Calculated properties

compound, case, theory, remark, core-level Ga 2p3/2 binding-energy shift (relative to the substrate's own line) [eV]
pristine GaN (10-10) facet, "surface Ga atom (bonded to 3 N, and to Cl of the adsorbate; level with the adsorbate-free surface's top heavy atom; one of 2 alike) beside intact adsorbed ZrCl4, coverage 1.01 per nm²", HSE06 ΔSCF on r²SCAN+rVV10 geometries, "its lab check passed, but had no case like this", 0.42